Calculated properties

crystal & system & method & remark & result \\
\hline
Mo(110), with half a layer of O in threefold hollows (2×1) & C atom (in C4H9S; bonded to 2 H and 2 C; one of 2 alike) of reacted BuSH (split into C4H9S (on Mo) and H (on Mo)), coverage 0.89 per nm² & RPBE ΔSCF on r²SCAN+rVV10 geometries & not checked against measurements; other products may be lower; the hole is probably overscreened in this small cell & core-level C 1s binding-energy shift (relative to C bonded to 2 H and 2 C in gaseous BuSH, 1.52 and 1.53 Å from its heavy neighbours, after adding the adsorbate-free surface's work function) -0.98 eV \\
hydroxyl-covered monoclinic HfO2(-111) with OH densities of 2.3 nm⁻² (terminal) and 2.3 nm⁻² (bridging) & C atom (in C9H17HfN2; bonded to 3 H and N; one of 4 alike) of the adsorbed product of the step O-H* + HfCp(NMe2)3 → O-Hf(C5H5)(NMe2)2* + HNMe2, coverage 0.76 per nm² & r²SCAN ΔSCF on r²SCAN+rVV10 geometries & not checked against measurements; the product may have lower forms & ΔEB(C 1s) relative to C bound to one N and 3 H in gaseous (C5H5)Hf[N(CH3)2]3 -0.52 eV; initial-state contribution to the C 1s core-level shift relative to C bonded to 3 H and N in gas-phase HfCp(NMe2)3 0.59 eV; final-state term of ΔEB(C 1s) relative to C bonded to 3 H and N in gaseous Hf(C5H5)(NMe2)3 -1.11 eV \\
Al2O3 (amorphous, bare surface) & C atom (in C2H6Al; bonded to 3 H and Al) of reacted AlMe2Cl (split into C2H6Al (on Al and O) and Cl (on Al)), coverage 0.90 per nm² & r²SCAN ΔSCF on r²SCAN+rVV10 geometries & not checked against measurements; one small patch, and a learned potential made the glass; other products may be lower & C 1s CLS (reference: C bonded to 3 H and Al in AlMe2Cl gas) -0.32 eV; initial-state part of the C 1s shift (relative to C bonded to 3 H and Al in gaseous AlMe2Cl) 0.39 eV; final-state (screening) part of the C 1s shift (relative to C bonded to 3 H and Al in gaseous AlMe2Cl) -0.71 eV \\
Ir(111), with a quarter layer of O in fcc hollows (2×2) & C atom (bonded to 2 H and 2 C; one of 2 alike) of intact adsorbed (1,3-cyclohexadiene)(methylcyclopentadienyl)iridium, coverage 0.98 per nm² & RPBE ΔSCF on r²SCAN+rVV10 geometries & not checked against measurements; the hole is probably overscreened in this small cell & core-level C 1s binding-energy shift (relative to C bonded to 2 H and 2 C in gaseous Ir(MeCp)(chd), after adding the adsorbate-free surface's work function) 0.20 eV \\
Ru(0001) surface with a monolayer of hydrogen adsorbed at fcc hollow sites & C atom (in C9H24NO3Si, which has no bond to the surface; bonded to 2 H, O and C; 3.9 Å above the adsorbate-free surface's top heavy atom) of reacted (3-aminopropyl)triethoxysilane (turned into C9H24NO3Si (with H from the slab, with no bond to the surface)), coverage 0.63 per nm² & PBEsol ΔSCF on r²SCAN+rVV10 geometries & not checked against measurements; other products may be lower; the hole is probably overscreened in this small cell & core-level C 1s binding-energy shift (relative to C bonded to 2 H, O and C in gaseous APTES, after adding the adsorbate-free surface's work function) -0.38 eV \\
bare monoclinic ZrO2(-111) & C atom (bonded to 3 H and C) of intact adsorbed EtSH, coverage 0.75 per nm² & PBEsol ΔSCF on r²SCAN+rVV10 geometries & not checked against measurements & C 1s XPS chemical shift from C bound to 3 H and one C in gas-phase CH3CH2SH -0.80 eV \\
α-cristobalite SiO2(101) surface with 4.9 single silanol groups per nm² & C atom (in a molecule with no bond to the surface; bonded to H, 2 C and Hf; one of 8 alike) of intact adsorbed Hf(MeCp)2Me(OMe), coverage 0.61 per nm² & PBEsol ΔSCF on r²SCAN+rVV10 geometries & not checked against measurements & core-level C 1s binding-energy shift (relative to C bonded to H, 2 C and Hf in gaseous Hf(MeCp)2Me(OMe), 1.41, 1.42 and 2.50 Å from its heavy neighbours) 0.10 eV \\
β-Si3N4(0001) termination carrying 6.0 NH2 + 6.0 NH per nm² & C atom (in C9H21O3Ti; bonded to H, O and 2 C; one of 3 alike) of the adsorbed product of the step N-H* + Ti(OiPr)4 → N-Ti(OiPr)3* + iPrOH, coverage 0.67 per nm² & r²SCAN ΔSCF on r²SCAN+rVV10 geometries & not checked against measurements; the product may have lower forms & core-level C 1s binding-energy shift (relative to C bonded to H, O and 2 C in gaseous Ti(OiPr)4) -1.11 eV; initial-state part of the C 1s shift (relative to C bonded to H, O and 2 C in gaseous Ti(OiPr)4) -0.28 eV; final-state (screening) part of the C 1s shift (relative to C bonded to H, O and 2 C in gaseous Ti(OiPr)4) -0.83 eV \\
bare Si(100) p(2×2) surface with tilted dimers & C atom (bonded to 3 H and N) of intact adsorbed HNEtMe, coverage 0.85 per nm² & PBEsol ΔSCF on r²SCAN+rVV10 geometries & not checked against measurements & core-level C 1s binding-energy shift (relative to C bonded to 3 H and N in gaseous HNEtMe) -0.02 eV \\
bare Cu(111) & C atom (in C4FeO4; bonded to O and Fe, and to Cu of the surface; one of 2 alike) of reacted Fe(CO)5 (split into C4FeO4 (on Cu) and CO (on Cu)), coverage 1.14 per nm² & r²SCAN ΔSCF on r²SCAN+rVV10 geometries & not checked against measurements; other products may be lower & core-level C 1s binding-energy shift (relative to C bonded to O and Fe in gaseous Fe(CO)5, the mean over its unlike such atoms, after adding the adsorbate-free surface's work function) -3.30 eV; initial-state part of the C 1s shift (relative to C bonded to O and Fe in gaseous Fe(CO)5, the mean over its unlike such atoms, after adding the adsorbate-free surface's work function) -0.27 eV; final-state (screening) part of the C 1s shift (relative to C bonded to O and Fe in gaseous Fe(CO)5, the mean over its unlike such atoms, after adding the adsorbate-free surface's work function) -3.03 eV \\
pristine Pt(111) & C atom (in C8H10O2Ru; bonded to O and Ru, and to Pt of the surface; one of 2 alike) of the adsorbed product of the step Ru(dmbd)(CO)3 → Ru(dmbd)(CO)2* + CO* (dmbd = 2,3-dimethylbutadiene), coverage 0.94 per nm² & RPBE ΔSCF on r²SCAN+rVV10 geometries & not checked against measurements; the program warned about the relaxation's electronic state; the product may have lower forms & shift in carbon 1s binding energy, after adding the work function of the surface without adsorbates, from that of carbon bonded to oxygen and ruthenium in Ru(dmbd)(CO)3 vapor -1.45 eV \\